Calculated properties

Within PET-OMat-S (machine-learned potential), Sr2NiO2ClI (space group I4mm) (remark: doubtful: it relaxed to a cell whose proportions differ from the given one's by over 8%) is found to have a c44 of 6.07 GPa and an isotropic Poisson ratio (VRH) of 0.268.
Within r2SCAN+rVV10, C6 Cu3 Li1 Na2 (space group R32) (remark: doubtful: it includes the strain energy of another functional's geometry) is found to have a formation energy from the elements of 0.31 eV atom⁻¹.
Within r2SCAN, Al3 Rh4 Sc1 (space group R-3m) is found to have an atomic volume of 14.0 Å3/atom.
Br2 Pb2 S1 (space group R-3m) was studied in BEEF-vdW, where its atomic volume equals 34.3 Å3/atom.
Within HSE06, C2 Co5 Ga1 (space group Immm) is found to have a calculated band gap Eg of 0.00 eV.
famatinite-type Cu3SbSe4 (uniaxial [001] strain of +1%) was studied in PBEsol, where its DOS within ~0.2 eV of EF equals 0.332 states/eV per atom, its strain-induced change in total energy equals 0.200 meV atom⁻¹ and its uniaxial normal stress (compression negative) equals 0.395 GPa.
Within PET-MAD-S 1.6 (machine-learned potential), Nb1 Si1 V2 (space group Ama2) is found to have a formation energy from the elements of -0.44 eV atom⁻¹.
Within PET-MAD-S 1.6+D3(BJ) (machine-learned potential), C4H10N2O4 (space group Pccn) (+1% biaxial strain in the (010) plane) is found to have a strain-induced change in total energy of 0.127 meV atom⁻¹ and a half-trace of the in-plane stress tensor (compression negative) of 0.245 GPa.
VRu2TiN4 (space group P3m1) was studied in r2SCAN (remark: doubtful: the average over energy may be far from the value at the Fermi level itself, and can even change the other way), where its DOS within ~0.2 eV of EF equals 0.381 states/eV per atom.
Within rVV10, Li4H16Sb3PC4O12 (space group P1) (remark: doubtful: the cell isn't fully relaxed) is found to have an effective mass of electrons of 0.64 m_e.
Br1 Rh1 Se1 (space group P3m1) (with the lattice vectors of RhTeBr) was studied in DD-RSH-CAM, where its calculated band gap Eg equals 1.99 eV.
Within MACE-MPA-0 (machine-learned potential), Ir4 Mg2 Si4 Sr1 (space group I-42m) (at a pressure of 5 GPa) is found to have an atomic volume of 17.6 Å3/atom.
ordered Hf0.5Ti1.5SiC3 (space group P3m1) (uniaxial [11-20] strain of +0.8%) was studied in MACE-MPA-0 (machine-learned potential), where its strain-induced change in total energy equals 0.351 meV atom⁻¹ and its uniaxial normal stress (compression negative) equals 1.116 GPa.
Within LDA, Ge4 Hg1 Ir8 Li3 (space group I4/mmm) is found to have a calculated band gap Eg of 0.00 eV.
Within PBEsol, cubic tungsten trioxide (shear strain of +3% between the [110] and [001] directions) is found to have a strain-induced change in total energy of 2.565 meV atom⁻¹ and a shear stress of 2.097 GPa.
Au4 Ca2 Ga1 Ge3 (space group P-4m2) (at a pressure of 2 GPa) was studied in HSE06 (remark: doubtful: the average over energy may be far from the value at the Fermi level itself, and can even change the other way), where its DOS within ~0.2 eV of EF equals 0.306 states/eV per atom.
Within r2SCAN, Cr1 Pt2 (space group Immm) (with the lattice vectors of NbPt2) is found to have a DOS within ~0.2 eV of EF of 1.255 states/eV per atom, an average Fermi velocity of 3.508 10⁵ m/s, a spin polarisation in the vicinity of the Fermi level of 62.36 % and a max. atomic spin moment ms of 3.335 Bohr magnetons.
Within r2SCAN-L, Ge1 Mn1 Ni1 (space group P63/mmc) is found to have a DOS within ~0.2 eV of EF of 0.646 states/eV per atom, a spin polarisation in the vicinity of the Fermi level of -18.56 % and a max. atomic spin moment ms of 2.943 Bohr magnetons.
ordered Mg0.2Cd0.8O (space group I4/m) was studied in PBEsol, where its formation energy from the elements equals -1.39 eV atom⁻¹.
Within HSEsol, Al1 As3 Ga3 N1 (space group Pmm2) is found to have a calculated minimum direct band gap of 0.585 eV.
Within HSE06, Sc4P2SbAsO16 (space group Immm) (-1.2% uniaxial strain along [010]) is found to have a calculated minimum direct band gap of 2.705 eV and a 50th-percentile optical transition energy of 10.80 eV.
Within r2SCAN, Ge2 Mn2 Yb1 (space group I4/mmm) (ε_biax = -0.8% in the (001) plane) (remark: not the ground state; doubtful: two programs disagree under PBEsol) is found to have a DOS within ~0.2 eV of EF of 0.412 states/eV per atom.
LaFCl2 (space group P63/mmc) (+0.8% biaxial strain in the (0001) plane) was studied in r2SCAN+D3(BJ), where its atomic volume equals 24.1 Å3/atom.
Cr2 Pt9 Ti1 (space group P4/mmm) was studied in MACE-MPA-0 (machine-learned potential), where its formation energy from the elements equals -0.47 eV atom⁻¹.
Within rev-vdW-DF2, Ag2TeBr6 (space group R-3) (R3 order with 33% unlike pairs) is found to have a DOS within ~0.4 eV of EF of 0.773 states/eV per atom and an energy relative to the R-3 ordering with 67% unlike pairs of 168.2 meV atom⁻¹.
Within SevenNet-l3i5 (machine-learned potential), Co1 Fe9 Pt2 (space group C2/m) (remark: without LO-TO splitting) is found to have a highest-frequency Γ mode without LO–TO splitting of 271 cm-1.
Within HSE06+D3(BJ), ordered Hf0.5Zr0.5Se1.75Te0.25 (space group Cm) (uniaxial [001] strain of +2%, laterally clamped) is found to have a calculated minimum direct band gap of 0.428 eV.
Within WC, Co1 K2 Pd2 S4 (space group Fmmm) (non-spin-polarized) (remark: doubtful: it includes the strain energy of another functional's geometry) is found to have a ΔE vs. the FM-initialized calculation of 243.8 meV per Co atom.
Within HSE06, ordered Hf0.75Ti0.25RhSi (space group Cm) is found to have a calculated band gap Eg of 0.00 eV.
Within HSE06, anti-Ruddlesden–Popper Ca4Bi2O (uniaxial [100] strain of +0.5%) is found to have a calculated band gap Eg of 1.48 eV.
Within rVV10, Au1 Ca1 F5 (space group P-1) (remark: doubtful: it includes the strain energy of another functional's geometry) is found to have a formation energy from the elements of -2.36 eV atom⁻¹.
Ca2 O6 P1 Sb1 (space group Cmcm) was studied in HSE06 (remark: doubtful: it includes the strain energy of another functional's geometry), where its formation energy from the elements equals -2.63 eV atom⁻¹.